Calculated properties

Within r2SCAN, LaRhIn in P-62m is found to have a formation energy of -0.81 eV per atom.
Within r2SCAN, Fe₃Zn₄ in P6₃/m is found to have a formation energy of 0.01 eV per atom.
NiZr2Te4 in Cm was studied in r2SCAN+rVV10, where its formation energy equals -0.88 eV per atom.
Within r2SCAN, potassium hexafluoroiridate(V) in R-3 is found to have a formation energy of -2.14 eV per atom.
Sc2V2O7 in Fd-3m was studied in r2SCAN+U, where its formation energy equals -3.09 eV per atom.
La2NF in R-3m was studied in r2SCAN, where its formation energy equals -2.27 eV per atom.
Within r2SCAN, Ba₆N₃Br₂F in P-3m1 is found to have a formation energy of -1.62 eV per atom.
Sc₃Al in P6₃/mmc was studied in r2SCAN, where its formation energy equals -0.29 eV per atom.
Li₂CdGeS₄ in I-4 was studied in r2SCAN, where its formation energy equals -0.99 eV per atom.
Within r2SCAN+rVV10, RbSeS₄ in P-1 is found to have a formation energy of -0.38 eV per atom.
Ga₂SnO₄ in Ama2 was studied in r2SCAN, where its formation energy equals -1.82 eV per atom.
CaZn₂Ge₂ in I4/mmm was studied in r2SCAN, where its formation energy equals -0.37 eV per atom.